crystal & space group & theory & mean atomic volume [Å^3/atom] \\
\hline
ZrTi$_{2}$N & Cmmm & DFT-r2SCAN & 15.1 \\
KSc$_{2}$F$_{7}$ & Cmmm & DFT-r2SCAN & 14.0 \\
NaTlS$_{3}$ & Cm & r2SCAN+rVV10 & 25.2 \\
YWN$_{2}$ & P$\bar{1}$ & r2SCAN+rVV10 & 11.8 \\
Sc$_{2}$ZrN$_{3}$ & C2/m & DFT-r2SCAN & 11.6 \\
Al$_{5}$As$_{3}$S$_{3}$ & Cm & HSEsol & 22.0 \\
CoCuAl$_{3}$ & P3m1 & DFT-r2SCAN & 13.9 \\
KAlTi3O8 & Cm & DFT-r2SCAN & 11.3 \\
Cu2ZnSiSe2S2 & C2 & r2SCAN+rVV10 & 19.2 \\
Ta$_{5}$NbC$_{6}$ & C2/m & DFT-r2SCAN & 11.1 \\
Sc$_{2}$Cu$_{5}$Ga$_{3}$ & R$\bar{3}$m & DFT-r2SCAN & 14.7 \\
Cs$_{2}$PtS$_{2}$ & Immm & r2SCAN+rVV10 & 28.4 \\
MnFeGa & Pnma & DFT-r2SCAN & 13.2 \\
Ca$_{6}$ThO$_{8}$ & Fm$\bar{3}$m & DFT-r2SCAN & 15.5 \\
Nd$_{6}$Zn$_{5}$ & Immm & DFT-r2SCAN & 26.4 \\
Ge$_{3}$P$_{4}$ & P$\bar{4}$3m & DFT-r2SCAN & 20.4 \\